First-principles data

r2SCAN run on Zr₅Ge₄ [P6₃/mcm] finished: average Zr Bader charge = 1.24 e, average Ge Bader charge = -1.56 e
r2SCAN run on Au₂YSi₂ [I4/mmm] finished: average Y Bader charge = 1.77 e, average Au Bader charge = -0.96 e, average Si Bader charge = 0.08 e